DFT results

RbMg3CdP3 (Pmm2) / r²SCAN / lowest optical phonon at the zone centre (negative if imaginary) 39.22 cm⁻¹